Calculated properties

protolytic elimination of HCl from Ta(CH3)3ClI + HI to form Ta(CH3)3I2 in the gas phase
functional: ωB97X-D3(BJ)
new Ta–I bond length in the first product: 2.67 angstrom
BO_Mayer(Ta–I) of the new bond in product 1: 1.14
first product's Hirshfeld charge on tantalum: 0.61 e
new H–Cl bond length in the second product: 1.28 angstrom
H-Cl Mayer BO (bond formed, product 2): 0.99

the gas-phase ligand exchange TaH3I2 + BH3 → TaH4I + BH2I
functional: ωB97X-D3(BJ)
r(Ta–I) of the reacting bond in the first reactant: 2.59 angstrom
Mayer bond index for the Ta-I bond that reacts in the first reactant: 1.25
net charge on the Ta atom in reactant 1 by Hirshfeld partitioning: 0.38 e
r(B-H) for the reacting bond of reactant 2: 1.20 angstrom
Mayer's bond order for the reacting boron-hydrogen bond in the second-listed reactant: 0.98
charge on the boron centre in the second reactant by Hirshfeld partitioning: 0.18 e